Calculated properties

A Ba substitutional on Ge in Ge4SeS3 (space group P-1) (ordered alloy, Wyckoff position 2i, coordinated by 3 S at an average distance of 2.44 Å) was studied in r²SCAN+rVV10, where its net atomic charge of Ba from Bader analysis, defect charge state 0 equals 1.42 e.

Within r²SCAN+rVV10, a Ba substitutional on Al in GaAlSb2 (space group P-4m2) (ordered alloy) is found to have a net atomic charge of Ba from Bader analysis, defect charge state 0 of 1.27 e and a net atomic charge of Ba from Bader analysis, defect charge state -1 of 1.25 e.